Within r²SCAN, Ti3VIr2 (space group Pmmm) is found to have a magnitude of m_s(V) with SOC of 1.26 Bohr magnetons.

Within r²SCAN, YScNiZn (space group F-43m, No. 216) is found to have an avg. Bader charge (Y) of 1.50 e, an avg. Bader charge (Sc) of 1.45 e, an avg. Bader charge (Ni) of -1.67 e and an avg. Bader charge (Zn) of -1.28 e.

Within r²SCAN, Pd6Sn2P (space group P-62m) is found to have a rigidity modulus of 45.5 GPa, an elastic modulus (E) of 125 GPa, a Poisson's ratio ν of 0.37, a ρ of 10.4 g/cc, a bulk modulus B of 155 GPa and an elastic anisotropy index Aᵁ of 0.94.

Within r2SCAN+rVV10, K2BaSn2S4 (space group C2/m) is found to have an effective mass of holes in the b direction of 0.26 m₀, a hole mass 3° off the a-axis of 1.5 m₀ and a m_h at 3° to the (001) plane normal of 12 m₀.

CaYGa3 (space group Cmcm, No. 63) was studied in r²SCAN, where its Im ε_inter at ħω = 3 eV equals 11 and its Im ε_inter at ħω = 5 eV equals 8.5.

Within r2SCAN+rVV10, TlAs4O6Br (space group P6/mmm) is found to have an As 4p electron count per atom (filled states) of 1.7, an arsenic 4p band centre (filled states only, valence band top at zero) of -4.43 eV, an O 2p electron count per atom (filled states) of 4.8, an oxygen 2p band centre (filled states only, valence band top at zero) of -3.92 eV, a Br 4p electron count per atom (filled states) of 5.6 and a bromine 4p band centre (filled states only, valence band top at zero) of -1.20 eV.

Within r²SCAN, Ca2Ni4Ge3Sb (space group P-4m2, No. 115) is found to have an avg. Bader charge (Ca) of 1.41 e, an avg. Bader charge (Ni) of -0.41 e, an avg. Bader charge (Ge) of -0.35 e and an avg. Bader charge (Sb) of -0.12 e.

CsW3Cl9 (space group P-3, No. 147) was studied in r2SCAN+U+rVV10, where its second-order elastic constant C15 equals -3.8 GPa.